Computed values

Compound & Symmetry & Functional & Magnetic moment [Bohr magnetons per atom] \\
\hline
Sc2Pt3Si2 & Pbam & PBEsol & 0.00 \\
WH$_2$ & Fm-3m & r2SCAN & 0.00 \\